Computed values

trigonal ordered Sn₀.₅Si₂.₅Ge₂C in P3m1, neutral Ge-site vacancy (VGe) (site 2 of 4), 36-atom cell by r2SCAN meta-GGA => mean outward shift of the defect site's first shell of neighbours -0.319 Å, largest shift of a host atom 0.383 Å
monoclinic PdCuAu₃ in Cm by EAM (force field) => shear modulus (Hill average) 35.95 GPa, Young's modulus (Hill average) 100.5 GPa, highest zone-centre vibration of the computed cell 158.8 cm⁻¹, energy of mixing from PdCu4 and PdAu4 in the I4/m structure -61.45 meV/atom, Poisson's ratio (Hill average) 0.397, longitudinal speed of sound in a polycrystal 3.603 km/s